* rhombohedral S2 Se2 Sn5 Te1 (R3m), biaxially strained by -2.4% in the (101̄0) plane: r2SCAN (remark: doubtful: the cell's symmetry or starting geometry may have kept it from a lower structure) length of lattice vector a 4.244 angstrom, density ρ 5.862 g/cm^3, average nearest-neighbour interatomic distance 2.948 angstrom, minimum first-shell distance around Sn 2.896 angstrom, longest center-to-vertex distance in the Sn coordination polyhedron 3.141 angstrom, strain perpendicular to the (101̄0) plane 1.236 %
* tetragonal Al1 In2 Sc3 (P4/mmm): r2SCAN length of lattice vector a 3.161 angstrom, lattice constant c 12.77 angstrom, density ρ 5.097 g/cm^3, average nearest-neighbour interatomic distance 3.051 angstrom, average distance d_avg from Al to the 12 nearest atoms 3.037 angstrom
* tetragonal Ag2 Pd1 Y3 (P4/mmm), at a pressure of 0.5 GPa: r2SCAN length of lattice vector a 3.558 angstrom, lattice constant c 10.83 angstrom, density ρ 7.132 g/cm^3, average nearest-neighbour interatomic distance 3.078 angstrom, minimum first-shell distance around Y 3.041 angstrom, longest center-to-vertex distance in the Y coordination polyhedron 3.708 angstrom
* AgInC4N4 (P-43m), at 1.5 GPa: r2SCAN length of lattice vector a 6.307 angstrom, density ρ 2.163 g/cm^3, average nearest-neighbour interatomic distance 1.352 angstrom, minimum first-shell distance around Ag 2.183 angstrom, longest center-to-vertex distance in the Ag coordination polyhedron 2.183 angstrom, dilatation ΔV/V -4.391 %
* trigonal C5 Si3 Ti1 W1 (P3m1): r2SCAN length of lattice vector a 3.129 angstrom, lattice constant c 13.46 angstrom, density ρ 5.469 g/cm^3, average nearest-neighbour interatomic distance 1.922 angstrom
* trigonal Se3 Te5 Zn8 (P3m1): r2SCAN length of lattice vector a 4.201 angstrom, lattice constant c 27.61 angstrom, density ρ 5.500 g/cm^3, average nearest-neighbour interatomic distance 2.538 angstrom
* tetragonal Mg1 S4 Zn3 (P4̄m2): r2SCAN length of lattice vector a 3.853 angstrom, lattice constant c 10.94 angstrom, density ρ 3.563 g/cm^3, average nearest-neighbour interatomic distance 2.353 angstrom
* PtNi2Al (I-4m2): PBEsol length of lattice vector a 3.721 angstrom, lattice constant c 7.079 angstrom, density ρ 11.50 g/cm^3, average nearest-neighbour interatomic distance 2.568 angstrom